DFT results

formula; space group; system; method; remark; result
3C-silicon carbide; F-43m, cubic; substitutional gold on the silicon site (Au_Si), 3C polytype, charge +2, spin 1/2, about C3v symmetry, nucleus: C with 3 Si at 1.88 Å and 1 Au at 2.10 Å, with the most spin; r²SCAN on HSE06 geometries; in a test radical the isotropic part was over 25% off the all-electron value; "¹³C Fermi contact term a 58.6 MHz; ¹³C anisotropic hyperfine parameter b (A∥ = a + 2b) 35.3 MHz"
hydroxylated m-ZrO2(001) (7.5 bridging OH nm⁻²); -; reaction O-H* + Ta(NMe2)5 → O-Ta(NMe2)4* + HNMe2 (first ligand exchange), periodic surface cell, 1.07 nm²; r²SCAN+rVV10; "this method missed its lab check on barriers; the path ends above the lowest product, and the step's own rise may be far lower"; overall kinetic barrier for reaction and desorption (largest cumulative climb between any state and a later one) 1.02 eV
(111)-oriented CoSi2 with a bare surface ending in the atomic planes Si, Co, Si; -; "surface Co atom (bonded to H and 7 Si, and to C of the adsorbate; 0.4 Å below the adsorbate-free surface's top heavy atom) beside intact adsorbed NiCp2, at a coverage of 0.91/nm²"; PBEsol ΔSCF on r²SCAN+rVV10 geometries; "its lab check passed, but had no case like this; partly dissociated, with a bond stretched by over 18%"; Co 2p3/2 core-level shift with respect to the substrate line -0.09 eV
wurtzite Zn0.67Mg0.33O with aluminum substituted on 12.5% of cation sites and a compensating cation-vacancy concentration of 6.25% of cation sites; -; zero external stress, single Zn23Mg16Al6O48 SQS cell, concerted ferroelectric switching via layered hexagonal geometry; LDA; "the same calculation in r2SCAN+rVV10 missed its lab check; real films switch at far lower fields"; "Ec (intrinsic, max. path slope, forward) 8.6 MV/cm; intrinsic coercive field for backward switching, from the steepest slope of the energy path 7.9 MV/cm"
AlN (aluminum nitride); -; substitutional antimony on the nitrogen site (Sb_N), spin state with total moment 2 μB for defect charge +2 and 1 μB for defect charge +1; HISS; "the spin is unsure; such values missed their lab check"; "vertical PL energy, conduction band electron captured by the defect at q = +2 4.14 eV; Franck-Condon photoionization energy for electron release from charge +1 5.57 eV; vertical PL energy, valence band hole captured by the defect at q = +1 1.05 eV; vertical valence-band-to-defect transition energy, initial charge +2 2.48 eV"
WC (tungsten carbide); P-6m2, hexagonal; palladium diffusion via vacancies, at a C lattice site with a paired C vacancy, rich limits bounded by the pure elements or by spontaneously forming vacancies, no competing compounds included; optB86b-vdW on r²SCAN geometries; "the same calculation in r2SCAN missed its lab check; an upper bound; diffusion in real samples may be far faster"; "activation energy for diffusion including vacancy formation in the tungsten-rich limit 5.00 eV; activation energy for diffusion including vacancy formation in the carbon-rich limit 5.49 eV"
bare Ir(111); -; "band of the twist of CH2 bonded to two C (mixed with the wag of CH2 bonded to C and Ir; the higher in wavenumber of 2 such; one mode per cell) at the reacting site after the step Ru(EtCp)2 → C14H17Ru* + H* (Ru(EtCp)2 dissociates at a C-H bond of an ethyl's CH3), 1.0 nm² cell"; r²SCAN+rVV10; "such values missed their lab check in r2SCAN+rVV10; the product may have lower forms"; harmonic vibrational frequency 1211 cm^-1
elementary step HfH(NH2)* → HfH* + NH2* on HfN(100) with mixed Hf/N termination; -; -; harmonic transition-state theory on optB88-vdW//rev-vdW-DF2; the same calculation in rev-vdW-DF2 missed its lab check on barriers; "log₁₀ of the forward rate constant kf (s⁻¹) at 200 °C -1.3; log₁₀ of the forward rate constant kf (s⁻¹) at 300 °C 1.1; log₁₀ of the forward rate constant kf (s⁻¹) at 400 °C 2.8; log10 of the reverse rate constant in s⁻¹ at 300 °C, per site at unit coverages 12.6"